DFT results

Compound, Space group, System, Theory, Remark, Classical capture barrier from the configuration-coordinate curves (hole capture at charge 0) [eV]
α-quartz SiO2, P3221, "Hf on Si's site next to interstitial F, net spin 0 μB at charge +1 and 1 μB at charge 0, in a metastable form at charge 0", DD-r²SCAN, "it has rearranged away from the named sites; the same atoms are lower as another defect; a lower electronic state was found; one vibration describes it poorly; such barriers missed their lab check, and real ones can be far lower", 0.58